DFT results

With r2SCAN+rVV10, we obtain for amorphous gallium-arsenic-tellurium (6 at.% Ga, 36 at.% As and 58 at.% Te) (remark: a learned potential made the glass; its conductivities tend to be high) an amorphous limit of thermal conductivity (Cahill–Pohl) at 300 K of 0.26 W m⁻¹ K⁻¹, a Cahill–Pohl κ_min in the high-temperature limit of 0.26 W m⁻¹ K⁻¹, a P-wave velocity VP of 2.30 km/s and a shear-wave velocity VS of 1.24 km/s.
Calculations on amorphous Hf-Zr-La-O (cation ratio Hf:Zr:La = 62:33:5) with r2SCAN+rVV10 (remark: a learned potential made the glass) yield an amorphous limit of thermal conductivity (Cahill–Pohl) at 300 K of 0.94 W m⁻¹ K⁻¹, a Cahill–Pohl κ_min in the high-temperature limit of 1.0 W m⁻¹ K⁻¹, a P-wave velocity VP of 4.99 km/s and a shear-wave velocity VS of 2.57 km/s.